Q: What does r²SCAN+rVV10 give for GeTa2O7 (Pnma)?
A: The magnetization M is 0.00 Bohr magnetons per atom.

Q: What does r²SCAN+rVV10 give for Ba5Sb3 (P63/mcm)?
A: The ΔE_f is -1.26 eV per atom.